Computed values

Formula; System; Functional; Remark; Result
subsurface interstitial H under the stepped Ir(211) surface; 1.4 H atoms/nm², most stable site 2.15 to 4.3 Å deep; rev-vdW-DF2; this method missed its lab check on pure metals; "absorption energy (H taken from gaseous ½ H2, negative if exothermic) 1.04 eV; energy relative to H on the surface 1.80 eV"
atomic silicon incorporated interstitially just below the (111)-oriented Rh surface; Si coverage of 1.8 atoms/nm², most favorable site 2.15 to 4.3 Å beneath the surface; BEEF-vdW on rescaled rev-vdW-DF2 geometries; "the same calculation in rev-vdW-DF2 missed its lab check on pure metals; metastable, as a structure with a displaced host atom lies lower"; "absorption energy (Si taken from solid Si, negative if exothermic) 1.25 eV; energy relative to Si on the surface 2.34 eV"
subsurface interstitial F under the W(110) surface; 1.8 F atoms/nm², most stable site up to 2.15 Å deep; BEEF-vdW on rescaled rev-vdW-DF2 geometries; the same calculation in rev-vdW-DF2 missed its lab check on pure metals; "absorption energy (F taken from gaseous HF minus ½ H2, negative if exothermic) 4.84 eV; energy relative to F on the surface 6.00 eV"
interstitially dissolved P in the subsurface region of IrAl(110) terminated by Al and Ir; P coverage of 2.0 atoms/nm², most favorable site 2.15 to 4.3 Å beneath the surface; rev-vdW-DF2; "this method missed its lab check on pure metals; a whole plane shifted sideways, so it may depend on the slab's size; metastable, as a structure with a displaced host atom lies lower"; "absorption energy (P taken from gaseous PH3 minus 3/2 H2, negative if exothermic) 4.86 eV; energy relative to P on the surface 5.97 eV"